Ti3RuCoCu in I4/mmm, +1.5% (001) biaxial strain, out-of-plane dimension fixed | PET-OMat-S (machine-learned potential) | energy relative to the unstrained cell: 6.753 meV/atom | mean in-plane stress, positive in tension: 4.972 GPa
Mn2SiSe4 in I-42m | PBEsol+SOC | calculated band gap: 1.17 eV
ZnAl2HfN4 in Pm | MACE-MPA-0+D3(BJ) (machine-learned potential) | volume: 11.9 Å³/atom
Ti4N3 in I4/mmm, at 10 GPa | rev-vdW-DF2 | density of states within about 0.2 eV of the Fermi level: 0.535 states/eV per atom